When TlSr4O5 (I4/m) is calculated with r²SCAN+rVV10, for the best-conducting or the mean polarisation, the threshold energy for interband transitions to give ε″ = 1 (most conductive or averaged polarisation) is 1.79 eV and the Epl of the lowest plasmon mode (best-conducting or average polarization) is 1.26 eV.